{"compound": "Pb2Pd", "space_group": "I4/mmm", "method": "optB88-vdW", "mean density of states in a window of roughly ±0.2 eV centred on E_F [states/eV per atom]": 0.625, "average Fermi velocity [10⁵ m/s]": 7.340}
{"compound": "In2Na2O3Se", "space_group": "#44", "method": "MACE-MPA-0 (machine-learned potential)", "B_0 [GPa]": 53}